Simulation summary

According to PBE, ordered ZnTe<sub>0.5</sub>S<sub>0.5</sub> (#115) (remark: doubtful) has a mean electronic relative permittivity of 7.764.

According to HSE06@PBE, a (100) thin film of Mg<sub>3</sub>H<sub>2</sub>Cl<sub>4</sub> (slab thickness of about 7 Å, indexed in the ordered cell, Cl atoms nearest the surface replaced with F) has a calculated smallest direct gap of 5.952 eV.

According to PBEsol, an As substitutional on Sn (AsSn) in Ni<sub>3</sub>Sn (#194) (1 of 6 replaced) has a substitution energy of 0.35 eV.

At the PBEsol level, a neutral Fe vacancy in FePt2Ni (P4/mmm) (32-atom cell, from the pure elements) shows a defect formation energy of 1.37 eV.

According to PBE+D3(BJ), an isolated sheet of TiCrI<sub>6</sub> (#146) (3 ML) has a net moment of 0.50 μB/atom.

According to MACE-MPA-0 (machine-learned potential), a neutral Ta-on-Nb antisite in TaNbWC3 (I4mm) (30-atom cell, from the pure elements) has a defect formation energy of -0.19 eV.

At the r2SCAN level, the (010) Ta<sub>2</sub>NbCN<sub>2</sub> surface (#38) (t<sub>film</sub> = 13.8 Å) (remark: doubtful: it includes the strain energy of another functional's geometry) shows a surface energy of 3.32 J/m2.

At the r2SCAN level, the (110) RuRhAl<sub>2</sub> surface (#123) (t<sub>film</sub> = 4.2 Å) (remark: doubtful: it includes the strain energy of another functional's geometry) shows a surface energy of 2.48 J/m2.

At the PBE level, the (110) ordered Ge<sub>0.5</sub>Si<sub>0.5</sub>O<sub>2</sub> surface (#109) (t<sub>film</sub> = 4.3 Å) shows an ionization energy of 8.65 eV.

According to r2SCAN, the (010) PtPd<sub>5</sub>Si<sub>3</sub> surface (#38) (t<sub>film</sub> = 11.1 Å) has a mean distance to the nearest neighbour of 2.407 Å, a distance between the film's outermost nuclei of 9.591 Å and a shortest distance between two atoms of 2.338 Å.

At the LDA level, an isolated sheet of ordered Sn<sub>0.5</sub>Ge<sub>0.5</sub>S<sub>0.5</sub>Se<sub>1.5</sub> (#6) (2 ML) (remark: doubtful: the gap is so narrow that the bands may be crossed or inverted) shows a calculated band gap of 0.04 eV.

At the PET-OMAD-S (machine-learned potential) level, a Sb substitutional on S (SbS) (site 1 of 4) in ordered NbW<sub>0.5</sub>Mo<sub>0.5</sub>S<sub>4</sub> (#187) (1 of 24 replaced) (remark: doubtful: it includes the strain energy of another functional's geometry) shows a substitution energy of 2.08 eV.